DFT results

Ir4NiW5 in P4/mmm / r2SCAN meta-GGA / D(E_F) with spin-orbit interaction 0.55 per eV per atom / atomization energy per atom with SOC 7.00 eV/atom
Y2Pt3Zn in Fmmm / r2SCAN meta-GGA / D(E_F) with spin-orbit interaction 0.68 per eV per atom / atomization energy per atom with SOC 5.19 eV/atom
Sn9In2Ba in R-3m / r2SCAN meta-GGA / D(E_F) with spin-orbit interaction 0.52 per eV per atom
Rh2Ba2Sb in C2/c / r2SCAN+rVV10 / D(E_F) with spin-orbit interaction 0.20 per eV per atom